Computed values

At the PBE level, a 2D sheet of Ge1 I2 La1 Y1 (both in-plane lattice constants changed by +0.75%) (remark: doubtful) shows an EA of 4.48 eV.